Computed values

r²SCAN predicts that C15 TaV2 [Fd-3m] has a width of the spectral range with hyperbolic behavior of 0.00 eV, a chroma √(a*² + b*²) of 1, a CIELAB lightness of 83.8, a CIELAB a* of -1, a b* component in CIE L*a*b* color space of -1 and a lowest principal plasma energy of 3.33 eV. r²SCAN predicts that AgSb3Sn2 [No. 164] has a width of the spectral range with hyperbolic behavior of 0.00 eV, a chroma √(a*² + b*²) of 0.0, a CIELAB lightness of 92.5, a CIELAB a* of 0.00, a b* component in CIE L*a*b* color space of 0.0 and a lowest principal plasma energy of 6.92 eV. r²SCAN predicts that Al4Fe5Si [No. 123] has a width of the spectral range with hyperbolic behavior of 0.00 eV, a chroma √(a*² + b*²) of 5, a CIELAB lightness of 75, a CIELAB a* of 0.00, a b* component in CIE L*a*b* color space of 5.2 and a lowest principal plasma energy of 2.51 eV. r²SCAN predicts that Pt5Te4 [No. 14] has a width of the spectral range with hyperbolic behavior of 0.00 eV, a chroma √(a*² + b*²) of 7.8, a CIELAB lightness of 80, a CIELAB a* of -1, a b* component in CIE L*a*b* color space of 8 and a lowest principal plasma energy of 2.82 eV.